First-principles data

With DFT-PBEsol, we obtain for MgHfN$_{2}$ [R-3m] a constant-volume pressure rise per kelvin at room temperature from DFT-PBEsol of 5.05 MPa/K. Calculations on LiPrBr$_{2}$ [P6$_{3}$/mmc] with DFT-PBEsol yield a constant-volume pressure rise per kelvin at room temperature from DFT-PBEsol of 3.46 MPa/K and an isentropic temperature-pressure coefficient (PBEsol, 300 K) of 15.1 K/GPa. Calculations on TaTc [Pm-3m] with DFT-PBEsol yield a constant-volume pressure rise per kelvin at room temperature from DFT-PBEsol of 4.09 MPa/K and an abs(mean α$_{L}$) (PBEsol, 300 K) of 4.9 ppm/K. Calculations on LiMgGa4 [P-6m2] with DFT-PBEsol yield a constant-volume pressure rise per kelvin at room temperature from DFT-PBEsol of 3.45 MPa/K. Calculations on Hf2Ti4CN [Immm] with DFT-PBEsol yield a constant-volume pressure rise per kelvin at room temperature from DFT-PBEsol of 2.55 MPa/K and an abs(mean α$_{L}$) (PBEsol, 300 K) of 5.9 ppm/K. Calculations on Al2BC [R-3m] with DFT-PBEsol yield a constant-volume pressure rise per kelvin at room temperature from DFT-PBEsol of 5.86 MPa/K. Calculations on Ti$_{2}$CP [P6$_{3}$/mmc] with DFT-PBEsol yield a constant-volume pressure rise per kelvin at room temperature from DFT-PBEsol of 3.91 MPa/K.